DFT results

gas-phase oxidative addition IrCp + SiH2Cl2 → Ir(SiH2Cl)CpCl / ωB97X-D3(BJ) / Hirshfeld charge of Ir in the first reactant 0.05 e / second reactant's reacting Si–Cl bond length 2.04 angstrom / Si-Cl Mayer BO (reacting bond, reactant 2) 1.18 / Si Hirshfeld charge (reactant 2) 0.35 e
gas-phase oxidative addition IrCp + SiH2Cl2 → IrH(SiHCl2)Cp / ωB97X-D3(BJ) / Hirshfeld charge of Ir in the first reactant 0.05 e / second reactant's reacting Si–H bond length 1.47 angstrom / Si-H Mayer BO (reacting bond, reactant 2) 0.94 / Si Hirshfeld charge (reactant 2) 0.35 e